Computed values

Mg2Tc3Ge [P63/mmc] by PBEsol -> crystal density 7.16 g/cc, total DOS at the Fermi energy 0.70 per eV per atom
B₃₀Ca₅Si₄ [Pmma] by r2SCAN -> crystal density 2.42 g/cc, energy relative to competing phases 31 meV atom⁻¹, energy of cohesion 5.90 eV/atom, total DOS at the Fermi energy 0.02 per eV per atom
Li7O2Cl3 [I4/mmm] by r2SCAN+rVV10 -> crystal density 2.10 g/cc, energy relative to competing phases 20 meV atom⁻¹, energy of cohesion 3.79 eV/atom
C₄ScTa₃ [R-3m] by PBEsol -> crystal density 11.80 g/cc, energy relative to competing phases 34 meV atom⁻¹, total DOS at the Fermi energy 0.25 per eV per atom
Ag₂₄BeF₄₈Sr₇ [Cm] by r2SCAN -> crystal density 5.21 g/cc, energy relative to competing phases 67 meV atom⁻¹, energy of cohesion 3.64 eV/atom
Cu₂Se₂Te [C2] by r2SCAN+rVV10 -> crystal density 6.49 g/cc, energy relative to competing phases 70 meV atom⁻¹, energy of cohesion 3.32 eV/atom
AlGe8 [C2/m] by r2SCAN -> crystal density 4.93 g/cc, energy relative to competing phases 37 meV atom⁻¹, energy of cohesion 3.81 eV/atom, total DOS at the Fermi energy 0.03 per eV per atom
B₅SbSc₃ [P-6m2] by r2SCAN -> crystal density 4.44 g/cc, energy relative to competing phases 82 meV atom⁻¹, energy of cohesion 5.86 eV/atom, total DOS at the Fermi energy 0.36 per eV per atom
S₂SnTi [P-3m1] by r2SCAN+rVV10 -> crystal density 4.56 g/cc, energy relative to competing phases 77 meV atom⁻¹, energy of cohesion 4.73 eV/atom, total DOS at the Fermi energy 0.48 per eV per atom
RuPt2 [P-3m1] by r2SCAN -> crystal density 18.51 g/cc, energy relative to competing phases 53 meV atom⁻¹, energy of cohesion 5.86 eV/atom, total DOS at the Fermi energy 1.26 per eV per atom
Ta₈W [P-31m] by r2SCAN+rVV10 -> crystal density 17.10 g/cc, energy relative to competing phases 15 meV atom⁻¹, energy of cohesion 8.36 eV/atom, total DOS at the Fermi energy 1.08 per eV per atom
Hf2V3Si [P63/mmc] by r2SCAN -> crystal density 9.07 g/cc, energy relative to competing phases 57 meV atom⁻¹, energy of cohesion 5.57 eV/atom, total DOS at the Fermi energy 0.59 per eV per atom
B₂GeIrOs₄Ta₂ [P4/mbm] by r2SCAN -> crystal density 18.01 g/cc, energy relative to competing phases 35 meV atom⁻¹, energy of cohesion 7.59 eV/atom, total DOS at the Fermi energy 0.23 per eV per atom
Ni2SbTe [P-6m2] by PBEsol -> crystal density 8.81 g/cc, energy relative to competing phases 13 meV atom⁻¹, total DOS at the Fermi energy 0.61 per eV per atom
Be6TeS5 [P3m1] by r2SCAN -> crystal density 3.00 g/cc, energy relative to competing phases 82 meV atom⁻¹, energy of cohesion 4.33 eV/atom
CaGa2Te4 [I-4] by r2SCAN -> crystal density 4.77 g/cc, energy relative to competing phases 70 meV atom⁻¹, energy of cohesion 3.18 eV/atom